Computed values

| compound | symmetry | method | result | measured |
|---|---|---|---|---|
| RhSbAs | P21/c | r²SCAN+rVV10 | bulk modulus B0 136 GPa | - |
| alpha-Sm | - | r2SCAN meta-GGA | bulk modulus B0 33 GPa | bulk modulus = 37.8 GPa (trigonal) |
| Na13Cd2(032) | P-1 | r²SCAN+rVV10 | E_vac − EF 2.82 eV | - |
| Ca2HfO4 | Pbam | r2SCAN meta-GGA | calculated band gap 4.37 eV | - |
| Mg2Ga2SeS4 | P-3m1 | r²SCAN+rVV10 | bulk modulus B0 46 GPa | - |
| Cd3BeTe4 | P-43m | strained cells' stresses (r²SCAN+rVV10) | input longitudinal modulus for the AMSET calculation 70 GPa | - |
| MgAl2SiN4(102) | I-42m | r2SCAN meta-GGA | surface formation energy 2.41 J m-2 | - |
| KCuZrSe3 | Cmcm | HSE06 hybrid DFT | phonon thermal conductivity along a at room temperature from the BTE with HSE06 force constants 1.96 W/m·K; κph,b (300 K, HSE06 BTE) 0.44 W/m·K; lattice part of the thermal conductivity parallel to c at room temperature (Boltzmann transport theory, HSE06 hybrid DFT) 1.71 W/m·K; phonon MFP at 50% of cumulative κL at room temperature from the HSE06 Boltzmann transport equation 7.9 nm; mean lattice contribution to the thermal conductivity at room temperature with all elements monoisotopic (Boltzmann equation, HSE06) 1.38 W/m·K; four-phonon scattering fraction for heat-carrying phonons at room temperature (BTE, HSE06) 16.8 % | - |